| Formula | System | Theory | Remark | Initial-state O 1s core-level binding energy shift relative to the O average in the defect-free film [eV] | Initial-state chemical shift of the O 1s XPS binding energy from the same atom's defect-free value [eV] |
|---|---|---|---|---|---|
| amorphous phase of In-Ga-Zn-O with 2:2:1 cation stoichiometry | O atom (bonded to 1 In and 2 Ga; 3.58 Å from the defect) at interstitial H (charge -1; as a hydroxyl; nearest metals Zn at 2.5 Å, Ga at 2.5 Å, In at 2.7 Å, Ga at 2.8 Å and Ga at 2.8 Å) | DFT-r2SCAN | not checked against measurements; a learned potential made the glass; metals trap two of the electrons, and in HSE06 such forms are almost never as stable as charge +1; without the cell's charged background, about 0.2 eV higher per unit of positive charge; with the core hole its sign may differ | 0.54 | -0.14 |
| amorphous InGaZnO4 of low density (5.53 g/cm³) | O atom (bonded to 2 In and 1 Ga; 3.33 Å from the defect) at an O vacancy holding one H (charge +1; as H on metal; the missing O was bonded to 1 In, 1 Ga and 2 Zn; nearest metals Ga at 1.9 Å, Zn at 2.0 Å, In at 2.3 Å, Zn at 2.6 Å and Ga at 3.5 Å) | DFT-r2SCAN | not checked against measurements; a learned potential made the glass; without the cell's charged background, about 0.2 eV higher per unit of positive charge; with the core hole its sign may differ | 0.03 | 0.06 |